First-principles data

We ran GFN1-xTB (tight binding) on Sb substituting for Ge (site 1 of 2) in Si3CGe2 (P3m1) (1 in 8) and found that its density of electronic states g(E) within roughly 0.4 eV on either side of the Fermi level is 0.150 states/eV per atom.

When CuPt-ordered GaAlAs₂ is calculated with DFT (PBE), the theoretical largest energy gap near the Fermi level is 0.930 eV and the theoretical gap between the highest occupied and lowest unoccupied levels is 0.930 eV.

When a neutral Cl vacancy in LiCl (Immm) (under -2% of biaxial strain in the (110) plane, 32-atom cell) is calculated with DFT (PBEsol), the theoretical largest energy gap near the Fermi level is 3.901 eV and the theoretical gap between the highest occupied and lowest unoccupied levels is 1.088 eV. Experimentally, undoped LiCl (rock salt, Fm-3m) has a band gap of 9.4 eV (mostly low-temperature values).

When a neutral Se-on-P antisite defect (SeP) in AlPSe₄ (C2) (supercell size: 36 atoms) is calculated with r2SCAN+D3(BJ), the mean radial displacement of the defect's first coordination shell (positive outward) is 0.218 Å and the maximum host-atom displacement is 0.324 Å.

When the (110) surface of TiPdSi (F-43m) (4.1 Å film) is calculated with PET-OMat-S (machine-learned potential), the surface energy per unit area is 1.7 J m-2.

We ran PBE+D3 on the MgHgSe₂(11-20) surface (P3m1) (6.4 Å thick film) and found that its ionization energy is 5.7 eV.

We ran hybrid DFT (HSE06) on a 2D slab of InSbSTe₂ (remark: doubtful) and found that its CBM depth below vacuum is 5.1 eV.

When the MgZnO₂(11-20) surface (P3m1) (9.8 Å thick film) is calculated with DFT (PBEsol), the CBM depth below vacuum is 3.7 eV.